First-principles data

Calculations on P-copper tungsten sulfide with r²SCAN+rVV10 yield an energy above hull (E_hull) of 46 meV per atom, a crystal binding energy relative to isolated atoms of 4.65 eV/atom, a mass density of 4.85 g/cm^3 and an energy of formation including the spin-orbit interaction of -0.504 eV/atom.
Calculations on Ti(AsO4)F (C2/c) (at 300 K) with DFT (r2SCAN) yield a lattice thermal conductivity (κ_l) along [100] of 7.4 W m⁻¹ K⁻¹, a b-direction phonon thermal conductivity k_ph of 2.9 W m⁻¹ K⁻¹ and a κ_L,c of 7.0 W m⁻¹ K⁻¹.
With r²SCAN+rVV10, we obtain for triclinic BaP15 (barium phosphide) (P-1, No. 2) (at 600 K) a 50% thermal conductivity accumulation frequency at 100 nm grain size of 53 1/cm and a 90% thermal conductivity accumulation frequency at 100 nm grain size of 181 1/cm.
With DFT (r2SCAN), we obtain for half-Heusler LuNiSb (F-43m) a largest squared electromechanical coupling factor for thickness-shear vibration of 0.9 %, a highest e_31,f under substrate clamping of 0.37 C/m² and a highest figure of merit for piezoelectric energy harvesting of 0.78 GPa.
With DFT (r2SCAN), we obtain for orthorhombic intermetallic SrPdGa3 (Cmcm, No. 63) a T_c (μ* = 0.10) of 0.13 K and a T_c (μ* = 0.16) of 0.00 K.
With DFT (r2SCAN), we obtain for tetragonal BaSr2F6 (barium strontium fluoride) (I4/mmm, No. 139) an ε_s of 7.1.
Calculations on Sr3V2H2O5 (Immm) with DFT (r2SCAN) yield a root-mean-square displacement of Sr along one axis at 0 K of 0.039 angstrom, a root-mean-square displacement of V along one axis at 0 K of 0.037 angstrom, a root-mean-square displacement of O along one axis at 0 K of 0.057 angstrom and a root-mean-square displacement of H along one axis at 0 K of 0.135 angstrom.
With r²SCAN+rVV10 and r²SCAN, we obtain for triclinic C4H12BKO12Sr (P1, No. 1) an electron Fröhlich coupling constant of 9.20, a Fröhlich coupling constant α for holes of 12.7 and a mean longitudinal optical phonon energy of 47 meV.
With r²SCAN + spin-orbit coupling, we obtain for p-type conduction in rhombohedral Li4NCl (R-3m, No. 166) a Seebeck coefficient α for a doping density of 1e+18/cm³ at room temperature of 664 μV K⁻¹, a Seebeck coefficient α for a doping density of 1e+19/cm³ at room temperature of 466 μV K⁻¹, a Seebeck coefficient α for a doping density of 1e+20/cm³ at room temperature of 269 μV K⁻¹ and a Seebeck coefficient α for a doping density of 1e+21/cm³ at room temperature of 83 μV K⁻¹.
With DFT (r2SCAN), we obtain for Ba2TaO5 (Pnma) (remark: without LO-TO splitting) a top zone-centre optical mode of 795 1/cm.
With r²SCAN+rVV10 and r²SCAN, we obtain for trigonal BaMg2BiSb (barium magnesium bismuth antimonide) (P3m1, No. 156) a max. longitudinal piezo coefficient e of 0.00 C/m², a longitudinal d_max of 0.1 pC/N, a highest piezoelectric d constant for shear deformation of 0.3 pC/N, a magnitude of the piezoelectric charge constant under hydrostatic pressure of 0.2 pC/N, a maximum longitudinal piezoelectric voltage coefficient of 1.0 mV m/N and a highest thickness coupling coefficient k_t² of 0.0 %.
Calculations on monoclinic SrPd2S4 (strontium palladium sulfide) (P21/m, No. 11) with DFT (r2SCAN) yield an electron Fröhlich coupling constant of 1.45, a conduction-band polaron binding energy of 21 meV, an electron polaron mass of 0.97 mₑ, a Fröhlich coupling constant α for holes of 2.09, a polaron binding energy for holes of 30 meV and an effective mass of the hole polaron of 2.2 mₑ.
With DFT (r2SCAN), we obtain for Gd3WO6(BO3) (P63) (at 300 K) a frequency below which phonons contribute 50% of κ_L of 46 1/cm and a frequency below which phonons contribute 90% of κ_L of 131 1/cm.
Calculations on CB electrons in orthorhombic BaSrGeO4 (P212121, No. 19) with r²SCAN + spin-orbit coupling yield a Seebeck coefficient α for a doping density of 1e+18/cm³ at 900 K of -523 μV K⁻¹, a Seebeck coefficient α for a doping density of 1e+19/cm³ at 900 K of -327 μV K⁻¹ and a Seebeck coefficient α for a doping density of 1e+20/cm³ at 900 K of -148 μV K⁻¹.
With HSE06 + spin-orbit coupling, we obtain for holes in Mg2Ge2As3P (C2) a peak thermoelectric power factor per relaxation time at room temperature for a thermopower magnitude of 100 μV/K or more of 7.2 ×10¹⁰ W/(m K² s).
With r²SCAN + spin-orbit coupling, we obtain for p-type conduction in orthorhombic Ca2CdP2 (calcium cadmium phosphide) (Cmc21, No. 36) a Seebeck coefficient α for a doping density of 1e+18/cm³ at 600 K of 555 μV K⁻¹, a Seebeck coefficient α for a doping density of 1e+19/cm³ at 600 K of 360 μV K⁻¹, a Seebeck coefficient α for a doping density of 1e+20/cm³ at 600 K of 192 μV K⁻¹ and a Seebeck coefficient α for a doping density of 1e+21/cm³ at 600 K of 97 μV K⁻¹.